crystal & system & method & remark & result \\
\hline
W on Ga's site near the interface of amorphous HfO2 on amorphous InGa3Zn2O8 & 1.5 Å into the amorphous InGa3Zn2O8 from interface 1 & HISS & one site in one model; one charge is only metastable; the glass itself may hold the carrier; the same calculation in HSE06 missed its lab check & E(+1/0) − E$_{V}$, with E$_{V}$ of amorphous InGa$_{3}$Zn$_{2}$O$_{8}$ 4.18 eV \\
an O vacancy near the interface of amorphous Al2O3 on amorphous InGa3Zn2O8 & 6.3 Å into the amorphous InGa3Zn2O8 from interface 1, at a site bonded to 1 Ga + 2 In + 1 Zn & HSE & one site in one model; one charge is only metastable; the glass itself may hold the carrier; a lower structure may be missing; this method missed its lab check & E(+2/0) − E$_{V}$, with E$_{V}$ of amorphous InGa$_{3}$Zn$_{2}$O$_{8}$ 3.14 eV; E$_{C}$ − E$_{t}$ (+2/0, a-InGa$_{3}$Zn$_{2}$O$_{8}$) -0.27 eV; E(+2/0) − E$_{V}$, with E$_{V}$ of amorphous Al$_{2}$O$_{3}$ 2.91 eV; E$_{C}$ − E$_{t}$ (+2/0, a-Al$_{2}$O$_{3}$) 2.53 eV \\